Computed values

Within DFT (r2SCAN), the (101) surface of Sc3Cu2 [P4/mmm] (12.6 Å film) is found to have a work function φ of 3.64 eV.